First-principles data

PBE gives In2PSb in P3m1 (on the lattice of In2AsSb) (remark: doubtful) a N(E) within ~0.2 eV of EF of 0.079 states/eV per atom.
r2SCAN gives eta-AuSn4 in Ccce a N(E) within ~0.2 eV of EF of 0.394 states/eV per atom.
PBEsol gives HfTi3 in Imm2 a N(E) within ~0.2 eV of EF of 1.060 states/eV per atom and an average electron speed at the Fermi level of 2.623 10⁵ m/s.
LDA (VWN) gives SnAuAg in I4mm, tetragonal a N(E) within ~0.2 eV of EF of 0.265 states/eV per atom.
PBEsol predicts that BiCu in P6_3/mmc, hexagonal (uniaxial strain ε = +3.6% along [1-100]) has a N(E) within ~0.2 eV of EF of 0.412 states/eV per atom, an average electron speed at the Fermi level of 8.523 10⁵ m/s, a strain energy Es of 5.820 meV/atom and a σ (uniaxial, tension positive) of 2.677 GPa.
rVV10 gives a 2D slab of VSe2 a N(E) within ~0.2 eV of EF of 0.513 states/eV per atom, a spin polarization P close to the Fermi level of 3.70 % and a highest spin magnetic moment among all atomic sites of 0.859 μ_B.
PW91 predicts that RuNbB in P-62m, hexagonal has a N(E) within ~0.2 eV of EF of 0.650 states/eV per atom.
r2SCAN predicts that Sn8AuAg in C222, orthorhombic has a N(E) within ~0.2 eV of EF of 0.428 states/eV per atom.